Task: estimate the r2SCAN on HSE06 geometries result for F on O's site next to interstitial F in monoclinic HfO2 (P21/c) (charge +1, spin 1/2, on the O site with 3 Hf at a mean 2.08 Å, about C1 symmetry, nucleus: Hf with 7 O at 2.04 to 2.24 Å, 4.24 Å from the atom with the most spin) (remark: a lower, rearranged state exists; the isotropic part lacks core polarization).
Answer: isotropic hyperfine coupling constant of ¹⁷⁷Hf 11.5 MHz and dipolar ¹⁷⁷Hf hyperfine coupling constant T (A∥ = a_iso + 2T) 2.88 MHz